Within r2SCAN+rVV10, a surface Hf atom (bonded to 5 O, and to F of the adsorbate; 1.2 Å below the adsorbate-free surface's top heavy atom) beside reacted WF6 (split into F5W (on Hf and O) and F (on Hf)) on bare, unpassivated (-111) surface of the monoclinic polymorph of HfO2 (coverage 0.76 per nm²) (remark: other products may be lower) is found to have a shortest bond length Hf-O of 1.99 Å, a longest bond length Hf-O of 2.17 Å and a bond length Hf-F (to the adsorbate) of 2.34 Å.